Computed values

With r²SCAN, we obtain for Y-doped wurtzite GaN with Y on 8.33% of cation sites ((0001) film at -1% biaxial strain, one quasi-random Ga44Y4N48 cell) (remark: not checked against measurements) a basal-plane static dielectric constant at fixed strain of 9.93 and a clamped static relative permittivity along the c axis of 11.44.